Calculated properties

At the DFT-r2SCAN level, the 11 O atoms (those within 4 Å of the defect) at an O vacancy (charge +2; the missing O was bonded to 1 In, 1 Ga and 2 Zn; nearest metals Zn at 1.6 Å, In at 2.3 Å, Zn at 2.3 Å, Ga at 2.7 Å and In at 3.4 Å) in amorphous InGaZnO4 (cooled at 270 K/ps) (remark: not checked against measurements; a learned potential made the glass; without the cell's charged background, about 0.2 eV higher per unit of positive charge) shows a mean initial-state O 1s binding-energy shift (relative to the same atoms without the defect) of 0.05 eV.